RPBE on r²SCAN geometries run on NTa (P-62m), calcium impurity atoms dissolved, chemical potentials bounded by the elemental phases or spontaneous vacancy formation, competing compounds not considered (remark: the same calculation in r2SCAN missed its lab check; may not be converged with the cell's size; this route is in doubt) finished: activation energy for Ta-vacancy-mediated diffusion at equilibrium under Ta-rich conditions, referenced to the most stable site = 6.10 eV, N-rich equilibrium activation enthalpy of diffusion via V_Ta, with its most stable site as the zero of energy = 4.13 eV